First-principles data

Within r2SCAN, the intrinsic stacking fault on the (111) plane of an fcc Cu0.917Pd0.083 random solid solution (no segregation) (remark: rough) is found to have a normal expansion of the fault of 0.02 Å.

The IDB* inversion domain boundary on (11-20) in hexagonal gallium nitride (P63mc, no. 186) was studied in r2SCAN, where its dilatation normal to the fault plane equals 0.053 Å.

Within r2SCAN, the twin lamella three spacings thick on (111) in Al (Fm-3m) (both faces together) (remark: rough) is found to have a dilatation normal to the fault plane of 0.05 Å.

The (0001) I1 intrinsic stacking fault in hexagonal hafnium (P63/mmc, no. 194) (ε_⊥ = +3% (tension positive), energies as enthalpies at the resulting constant normal stress) was studied in r2SCAN (remark: rough), where its dilatation normal to the fault plane equals 0.06 Å.

Within r2SCAN, the I1 stacking fault on (0001) in ZnO (P63mc) (under 3% tensile strain along the plane's normal, counting the work against that constant stress) is found to have a dilatation normal to the fault plane of 0.01 Å and a −eΔφ across the fault, going toward the cation face (φ = electrostatic potential) of -0.059 eV.

The APB on (110) in cubic ruthenium aluminide (Pm-3m, no. 221) (nominal translation 1/2[1-11], laterally offset from the ideal structure, under equibiaxial in-plane tensile strain of 2%) was studied in r2SCAN (remark: rough), where its dilatation normal to the fault plane equals 0.17 Å.

Within r2SCAN, the halfway point of the 1/2[1-11](110) slip path in a random bcc W0.75Mo0.25 alloy (no segregation) (remark: rough) is found to have a normal expansion of the fault of 0.20 Å.

Within r2SCAN, the extrinsic (extra-plane) stacking fault on (111) in cubic silicon carbide (F-43m, no. 216) is found to have a dilatation normal to the fault plane of 0.015 Å and a −eΔφ across the fault, going toward the cation face (φ = electrostatic potential) of 0.253 eV.

The I3 stacking fault, also called T2, on the (0001) plane in hexagonal ruthenium (P63/mmc, no. 194) was studied in r2SCAN (remark: rough), where its dilatation normal to the fault plane equals 0.08 Å.

Within r2SCAN, the extrinsic (extra-plane) stacking fault on (0001) in hexagonal indium arsenide (P63mc, no. 186) is found to have a dilatation normal to the fault plane of -0.035 Å and a −eΔφ across the fault, going toward the cation face (φ = electrostatic potential) of -0.033 eV.

Within r2SCAN, the (111) intrinsic stacking fault in cubic gallium antimonide (F-43m, no. 216) is found to have a dilatation normal to the fault plane of 0.027 Å and a −eΔφ across the fault, going toward the cation face (φ = electrostatic potential) of -0.018 eV.

Within r2SCAN, the (111) coherent twin boundary in cubic zinc sulfide (F-43m, no. 216) (rotation twin, n = 2×10²⁰ cm⁻³) is found to have a dilatation normal to the fault plane of 0.01 Å.